When Si: silicon with 2 C and 1 O added, and 2 Si removed, structure 9d511c is calculated with PBEsol, the relative energy (starting structure = 0) is -1.92 eV.